Calculated properties

According to r2SCAN with HSE06 band edges, Cd vacancy in Cu2CdSnSe2S2 [Fmm2] (in the growth that favours it most) has a formation energy with Fermi level at valence band top (charge 0) of 1.87 eV, a formation energy with Fermi level at valence band top (charge -1) of 1.96 eV and a formation energy with Fermi level at valence band top (charge -2) of 2.16 eV.
At the r2SCAN with HSE06 band edges level, a F-for-O substitution in K2NiF4-type strontium orthotitanate (crystallographic site 4e at (0, 0, 0.16), synthesis conditions most favoring the defect) (remark: Its formation energy is below zero at every Fermi level, so either the crystal takes up this defect in bulk, or a competing phase that would limit it isn't listed) shows a formation energy with Fermi level at valence band top (charge +1) of -3.69 eV and a formation energy with Fermi level at valence band top (charge 0) of -0.18 eV.